First-principles data

## MoP in P-6m2, free-standing 0.8 nm thick (0001) film, 5 atomic layers, both faces Mo-terminated, with 5.5 N atoms/nm² adsorbed in an ordered layer on the top face
RPBE on rescaled r2SCAN geometries results
electronic density of states D(E_F) per atom of the conducting material: 0.769 states/(eV atom)

## Ta in Im-3m, free-standing 1.32 nm diameter [100] nanowire, 25 atoms per repeat
RPBE on rescaled r2SCAN geometries results
remark: functionals differ widely on its moments
Fermi-level DOS per atom: 1.48 states/(eV atom)

## Nb in Im-3m, free-standing 0.57 nm diameter [111] nanowire, 4 atoms per repeat
r²SCAN results
remark: magnetic here, unlike the bulk, perhaps spuriously
Fermi-level DOS per atom: 0.917 states/(eV atom)

## IrSi in Pnma, randomly placed Ir atoms on Si sites, 6.0 per 100 lattice sites, or 12% of the Si sites
r2SCAN on PBEsol geometries results
remark: a cell changed shape, which a film might not allow
Fermi-level DOS per atom: 0.40 states/(eV atom)

## Ru in P63/mmc, free-standing 0.64 nm thick (0001) film, 3 atomic layers, with 7.9 N atoms/nm² adsorbed in an ordered layer on the top face
PBEsol on rescaled r2SCAN geometries results
electronic density of states D(E_F) per atom of the conducting material: 1.18 states/(eV atom)

## Si2W in I4/mmm, randomly placed interstitial H atoms, 5.8 per 100 lattice sites
r2SCAN on PBEsol geometries results
Fermi-level DOS per atom: 0.18 states/(eV atom)

## ZrN in Fm-3m, randomly placed Cl atoms on N sites, 2.9 per 100 lattice sites, or 6% of the N sites
LDA on PBEsol geometries results
Fermi-level DOS per atom: 0.34 states/(eV atom)

## Cu in Fm-3m, free-standing 0.57 nm diameter [111] nanowire, 14 atoms per repeat
RPBE on rescaled r2SCAN geometries results
Fermi-level DOS per atom: 0.432 states/(eV atom)

## AlPt in P213, antisite disorder, long-range order parameter 0.75, where 1 is ordered and 0 random
r2SCAN on PBEsol geometries results
Fermi-level DOS per atom: 0.27 states/(eV atom)
energy per atom relative to the perfect crystal: 0.209 eV per atom

## RuAl in Pm-3m, free-standing 1.04 nm thick (100) film, 7 atomic layers, both faces Al-terminated, with 5.6 N atoms/nm² adsorbed in an ordered layer on the top face
PBEsol on rescaled r2SCAN geometries results
electronic density of states D(E_F) per atom of the conducting material: 0.314 states/(eV atom)

## NTa2 in P-3m1, randomly placed S atoms on N sites, 12.1 per 100 lattice sites, or 36% of the N sites
r2SCAN on PBEsol geometries results
Fermi-level DOS per atom: 0.48 states/(eV atom)

## Rh in Fm-3m, free-standing 1.1 nm thick (111) film, 5 atomic layers, with 8 N atoms/nm² adsorbed in an ordered layer on the top face
PBEsol on rescaled r2SCAN geometries results
remark: functionals differ widely on its moments
electronic density of states D(E_F) per atom of the conducting material: 1.45 states/(eV atom)

## Al3Ni5 in Cmmm, randomly placed Ni vacancies, 6.2 per 100 lattice sites, or 10% of the Ni sites
GGA-PBEsol results
remark: a cell changed shape, which a film might not allow
Fermi-level DOS per atom: 0.48 states/(eV atom)

## OsSi in Pm-3m, randomly placed Si atoms on Os sites, 6.1 per 100 lattice sites, or 12% of the Os sites
r2SCAN on PBEsol geometries results
remark: many defects may have changed form on relaxing
Fermi-level DOS per atom: 0.19 states/(eV atom)

## AlTi in P4/mmm, free-standing 0.63 nm diameter [001] nanowire, indices of the four-atom cell, 8 atoms per repeat, as Al4Ti4
r²SCAN results
remark: magnetic here, unlike the bulk, perhaps spuriously
Fermi-level DOS per atom: 0.385 states/(eV atom)

## Si2Ti in Fddd, free-standing 1.07 nm thick (001) film, with a the shortest axis and c the longest, 5 atomic layers, with 5.1 N atoms/nm² adsorbed in an ordered layer on the top face
PBEsol on rescaled r2SCAN geometries results
electronic density of states D(E_F) per atom of the conducting material: 0.442 states/(eV atom)